{"compound": "as-grown Ge:Ga (Ga concentration 10^20.12 cm⁻³, growth at 800 °C)", "method": "HSE (25% exact exchange in Si, 33% in Ge) defect energies in mass action", "remark": "in holes, at the solubility limit", "log10 of the doping limit in cm⁻³": 20.64}
{"compound": "Be-doped GaSb (10^18.85 cm⁻³) grown at 700 °C with an anion share of 1", "method": "VASP (PBEsol)", "remark": "in holes, at the solubility limit", "log10 of the doping limit in cm⁻³": 20.56}
{"compound": "GaAs–AlAs alloy (40% AlAs) doped with Be to 10^17.6 cm⁻³ and grown at 900 °C at anion share 0.7", "method": "VASP (PBEsol with hybrid band edges)", "remark": "in holes, at the solubility limit", "log10 of the doping limit in cm⁻³": 19.64}
{"compound": "P-doped ZnTe (10^17.62 cm⁻³) grown at 1000 °C with an anion share of 0.31", "method": "VASP (PBEsol)", "remark": "in holes, at the solubility limit", "log10 of the doping limit in cm⁻³": 20.28}
{"compound": "Si-doped AlAs (10^17.2 cm⁻³) grown at 900 °C with an anion share of 0.1", "method": "VASP (PBEsol)", "remark": "in holes, at the solubility limit", "log10 of the doping limit in cm⁻³": 17.65}
{"compound": "WS2, doped with 10^19.3 cm⁻³ Ta, grown at 900 °C with anion share 0", "method": "VASP (PBEsol with hybrid band edges)", "remark": "in holes, at the solubility limit", "log10 of the doping limit in cm⁻³": 19.92}
{"compound": "Zn-doped GaAs (10^20.7 cm⁻³) grown at 900 °C with an anion share of 0.6", "method": "VASP (PBEsol)", "remark": "in holes, at the solubility limit", "log10 of the doping limit in cm⁻³": 20.80}
{"compound": "(Be, Te)-codoped GaAs (10^20.3 and 10^18.2 cm⁻³, respectively) grown at 600 °C, an anion share of 0.55 and a hydrogen partial pressure of 10^0 bar", "method": "VASP (PBEsol)", "remark": "in holes, at the solubility limit", "log10 of the doping limit in cm⁻³": 20.54}
{"compound": "Nb-doped WSe₂ (10^19.3 cm⁻³) grown at 1100 °C with an anion share of 0.75", "method": "Our DFT code (r2SCAN)", "remark": "in holes, at the solubility limit", "log10 of the doping limit in cm⁻³": 21.08}
{"compound": "Tl-doped SnSe (10^19.04 cm⁻³) grown at 300 °C with an anion share of 1", "method": "VASP (PBEsol)", "remark": "in holes, at the solubility limit", "log10 of the doping limit in cm⁻³": 20.65}
{"compound": "4H-SiC crystal grown at 2100 °C (anion share 1) with Al incorporated at 10^18.82 cm⁻³", "method": "VASP (PBEsol with hybrid band edges)", "remark": "in holes, at the solubility limit", "log10 of the doping limit in cm⁻³": 17.86}
{"compound": "Be-doped BP (10^18.5 cm⁻³) grown at 1100 °C with an anion share of 1", "method": "Our DFT code (r2SCAN)", "remark": "in holes, at the solubility limit", "log10 of the doping limit in cm⁻³": 18.01}
{"compound": "400 °C-annealed InAs with a GaAs content of 47% and zinc doping of 10^19.3 cm⁻³ (growth conditions: 850 °C, anion share 0.2, 10^−1 bar hydrogen)", "method": "VASP (PBEsol)", "remark": "in holes, at the solubility limit", "log10 of the doping limit in cm⁻³": 20.46}
{"compound": "AlSb, doped with 10^18.8 cm⁻³ Zn, grown at 800 °C with anion share 0.9 and 10^−1 bar of hydrogen, annealed at 400 °C", "method": "VASP (PBEsol with hybrid band edges)", "remark": "in holes, at the solubility limit", "log10 of the doping limit in cm⁻³": 19.93}
{"compound": "Be-doped InAs (10^20.18 cm⁻³) grown at 900 °C with an anion share of 0.6", "method": "VASP (PBEsol)", "remark": "in holes, at the solubility limit", "log10 of the doping limit in cm⁻³": 20.22}
{"compound": "Mg-doped CuGaO₂ (10^20.2 cm⁻³) grown at 1100 °C with an anion share of 0.6 and a Cu share of 1", "method": "Our DFT code (r2SCAN)", "remark": "in holes, at the solubility limit", "log10 of the doping limit in cm⁻³": 21.50}
{"compound": "GaSb with 14% AlSb, doped with 10^19.3 cm⁻³ Zn, grown at 700 °C with anion share 0.9 and 10^−1 bar of hydrogen, annealed at 400 °C", "method": "VASP (PBEsol)", "remark": "in holes, at the solubility limit", "log10 of the doping limit in cm⁻³": 20.77}
{"compound": "CuScO2, doped with 10^18 cm⁻³ Mg, grown at 510 °C with anion share 0.53 and copper share 1 and 10^−1.5 bar of hydrogen, annealed at 510 °C", "method": "HSE06 defect energies in mass-action equilibrium", "remark": "hydrogen from H2 or its compound with the anion, whichever gives it the lower chemical potential; in holes, at the solubility limit", "log10 of the doping limit in cm⁻³": 17.53}
{"compound": "Si, doped with 10^19.75 cm⁻³ Ga, grown at 1200 °C with 10^−1 bar of hydrogen, annealed at 300 °C", "method": "VASP (PBEsol with hybrid band edges)", "remark": "in holes, at the solubility limit", "log10 of the doping limit in cm⁻³": 20.04}
{"compound": "MoS₂–WS₂ alloy (5% WS₂) with niobium and oxygen doping levels of 10^20.6 and 10^16.3 cm⁻³, respectively, grown at 1100 °C (anion share 0.75, hydrogen pressure 10^−4 bar) and post-annealed at 675 °C", "method": "Our DFT code (r2SCAN)", "remark": "hydrogen from H2 or its compound with the anion, whichever gives it the lower chemical potential; in holes, at the solubility limit", "log10 of the doping limit in cm⁻³": 20.85}
{"compound": "sample of GaSb with 10^19.65 Zn and 10^17.55 Te dopant atoms per cubic centimeter that was grown at 400 °C (anion share 1, hydrogen pressure 10^−1 bar) before annealing at 400 °C", "method": "VASP (PBEsol with hybrid band edges)", "remark": "in holes, at the solubility limit", "log10 of the doping limit in cm⁻³": 20.21}
{"compound": "InSe with 10% GaSe, doped with 10^17.6 cm⁻³ Zn, grown at 650 °C with anion share 0.9", "method": "Our DFT code (r2SCAN)", "remark": "in holes, at the solubility limit", "log10 of the doping limit in cm⁻³": 17.40}
{"compound": "MoSe2, doped with 10^18 cm⁻³ As, grown at 1100 °C with anion share 0.1", "method": "VASP (PBEsol with hybrid band edges)", "remark": "in holes, at the solubility limit", "log10 of the doping limit in cm⁻³": 17.88}
{"compound": "GaAs with 35% AlAs, doped with 10^16.4 cm⁻³ Zn, grown at 675 °C with anion share 1 and 10^−1 bar of hydrogen, annealed at 400 °C", "method": "Our DFT code (r2SCAN)", "remark": "in holes, at the solubility limit", "log10 of the doping limit in cm⁻³": 19.70}